Yb₄Rh₇Ge₆ (Im3̄m, no. 229)
functional: r²SCAN
remark: 4f moments left out
near-Fermi-level density of states (DOS, window half-width ≈ 0.4 eV): 0.371 states/eV per atom
maximum local spin moment: 0.000 μ_B

SrMg₂As₂ (P3̄m1, no. 164), (101̄1) facet, 6.8 Å thin film
functional: DFT-LDA
theoretical band-gap energy: 1.60 eV

cinnabar (HgS) (P3221), W substituting for Hg, 1 in 12
functional: HSE
theoretical largest energy gap near the Fermi level: 0.400 eV
theoretical energy gap between occupied and unoccupied states: 0.000 eV
total spin moment per cell: 2 μ_B
maximum local spin moment: 1.688 μ_B
experiment: undoped HgS (P3121): band gap 2.0 eV (red form)

Sr₂Pt₃AuGe₄ (P4̄m2, no. 115)
functional: r²SCAN+SOC
near-Fermi-level density of states (DOS, window half-width ≈ 0.4 eV): 0.412 states/eV per atom

ordered In₀.₂₅Ga₀.₇₅P₀.₅As₀.₅ (Pmm2, no. 25), neutral missing P atom (next to 2 Ga and 2 In), cell size N_atoms = 32
functional: r²SCAN
theoretical largest energy gap near the Fermi level: 0.426 eV
theoretical energy gap between occupied and unoccupied states: 0.000 eV

CaCrMnP₂ (I4̄m2, no. 119), Sr atom occupying a Ca lattice site, sublattice concentration 1/5
functional: AM05
near-Fermi-level density of states (DOS, window half-width ≈ 0.4 eV): 0.736 states/eV per atom
spin polarisation near the Fermi level: -6.48 %
total spin moment per cell: 13.97 μ_B
maximum local spin moment: 1.481 μ_B

ZrTi₄Co (P4/mmm, no. 123)
functional: r²SCAN
volume per atom: 16.8 Å3/atom

TiMnCoSn (F4̄3m, no. 216), Fe atom occupying a Mn lattice site, sublattice concentration 1/8
functional: GGA-PBEsol
near-Fermi-level density of states (DOS, window half-width ≈ 0.4 eV): 0.622 states/eV per atom
spin polarisation near the Fermi level: 8.85 %
total spin moment per cell: 0.985 μ_B
maximum local spin moment: 0.872 μ_B

Ag₂Cu₂TiS₄ (I4̄2m, no. 121), Al atom occupying a Ti lattice site, sublattice concentration 1/4
functional: r²SCAN
remark: doubtful: the moment doesn't fit the electron count, so bands are partly filled on this k-mesh
total spin moment per cell: 0.877 μ_B
maximum local spin moment: 0.093 μ_B

ordered YGa₀.₂Al₀.₈ (P4/mmm, no. 123), (110) facet, 10.1 Å thin film
functional: DFT-LDA
near-Fermi-level density of states (DOS, window half-width ≈ 0.2 eV): 0.636 states/eV per atom

Pb8Cd2SeS5Te4 (Cm)
functional: HSE
volume per atom: 28.8 Å3/atom

C15 LuRh₂ (Fd3̄m, no. 227), Ni atom occupying a Rh lattice site, sublattice concentration 1/16
functional: GGA-PBEsol
near-Fermi-level density of states (DOS, window half-width ≈ 0.4 eV): 0.734 states/eV per atom

cubic barium stannate (Pm3̄m, no. 221), Si atom occupying a Sn lattice site, sublattice concentration 1/8
functional: DSH
theoretical largest energy gap near the Fermi level: 3.484 eV
theoretical energy gap between occupied and unoccupied states: 3.484 eV
experiment: undoped BaSnO3 (perovskite, Pm-3m): band gap 3.1 eV

Ba3CoTa2O9 (P-3m1), W substituting for Ta, 1 in 4
functional: PBEsol+U
total spin moment per cell: 5 μ_B
maximum local spin moment: 2.537 μ_B

GaAl₂P₂Sb (Imm2, no. 44), neutral missing Al atom (next to 4 P), relative to the pure elements, supercell of 30 atoms
functional: HSE
remark: doubtful: it includes the strain energy of another functional's geometry
defect formation energy: 5.22 eV

Ti5P3 (P63/mcm), Ta substituting for Ti (5-fold site), 1 in 20
functional: GGA-PBEsol
ΔE_sub: 0.73 eV

ordered La₃GeTe₁.₅S₀.₅ (P1̄, no. 2), neutral missing La atom (next to 1 Ge, 2 S and 3 Te), relative to the pure elements, supercell of 36 atoms
functional: SevenNet-l3i5 (machine-learned potential)
defect formation energy: 2.39 eV

Pd₂₀Te₇ (R3̄, no. 148), Cd atom occupying a Pd lattice site (site 3 of 4), sublattice concentration 1/20
functional: GGA-PBEsol
near-Fermi-level density of states (DOS, window half-width ≈ 0.4 eV): 0.432 states/eV per atom

IrIn2 (Fm-3m)
functional: r²SCAN+D3(BJ)-ATM+SOC
volume per atom: 21.2 Å3/atom

Mn3FeAl4 (P4/mmm), Ga substituting for Fe, 1 in 4
functional: GGA-PBEsol
ΔE_sub: 0.99 eV

Mg₂Y₃Ag (P4/mmm, no. 123)
functional: r²SCAN+SOC
near-Fermi-level density of states (DOS, window half-width ≈ 0.2 eV): 0.891 states/eV per atom

FeCo₂NiB₄ (Pm, no. 6)
functional: AM05
near-Fermi-level density of states (DOS, window half-width ≈ 0.4 eV): 0.400 states/eV per atom

Mn₂HfWO₈ (Cmmm, no. 65)
functional: PBEsol+SOC
remark: not the ground state
theoretical band-gap energy: 0.21 eV

Rb2NaTiF6 (Fm-3m)
functional: WC
near-Fermi-level density of states (DOS, window half-width ≈ 0.4 eV): 0.419 states/eV per atom
spin polarisation near the Fermi level: 99.90 %
maximum local spin moment: 0.892 μ_B